Computed values

| compound | case | method | remark | result |
|---|---|---|---|---|
| Ga vacancy (V_Ga) near the Al2O3/Ga-terminated GaAs(001) interface | site 3.2 Å inside GaAs from interface 1, where the upper (001) face of GaAs, terminated by cations, meets Al2O3, with 4 As nearest neighbours | HSE06 | one site in one model; a metastable level; includes a wider rearrangement of the stack; not converged with the cell's size; this method missed its lab check; includes rebonding | vertical trap level above EV of GaAs, charge state -2 → -1 0.16 eV; energy gained by relaxing the defect in charge state -1 from the geometry of charge state -2 0.98 eV; ΔQ (-1/-2) 15.4 amu^½ Å |
| missing As atom near the interface of a HfO2 film on GaAs(110) | 3.1 Å from interface 1 toward the GaAs bulk, top (110) GaAs/HfO2 boundary, bonds to 4 Ga | HSE06 | one site in one model; a metastable level; the defect moves or rebonds away from this site; not converged with the cell's size; this method missed its lab check; includes rebonding | vertical trap level above EV of GaAs, charge state -2 → -3 1.82 eV; energy gained by relaxing the defect in charge state -3 from the geometry of charge state -2 0.95 eV; vertical trap level above EV of GaAs, charge state -3 → -2 0.40 eV; energy gained by relaxing the defect in charge state -2 from the geometry of charge state -3 0.47 eV; ΔQ (-2/-3) 23.3 amu^½ Å |
| near-interface V_As in a pseudomorphic In0.5Ga0.5P/GaAs(001) heterostructure | interface 1, 4.9 Å into GaAs, 4×Ga coordination | HSE06 | one site in one model; a metastable level; this method missed its lab check | vertical trap level above EV of GaAs, charge state +3 → +2 0.42 eV; energy gained by relaxing the defect in charge state +2 from the geometry of charge state +3 0.34 eV; vertical trap level above EV of GaAs, charge state +2 → +3 -0.37 eV; energy gained by relaxing the defect in charge state +3 from the geometry of charge state +2 0.45 eV; ΔQ (+3/+2) 5.4 amu^½ Å |